crystal & space group & functional & result \\
\hline
Mg5 O15 Ta4 & P1 & r2SCAN & cell volume per atom 11.3 Å³/atom \\
Ag2 Ca1 Cl8 Sn2 & Pnn2 & r2SCAN+rVV10 & bulk modulus B$_{0}$ 16 GPa \\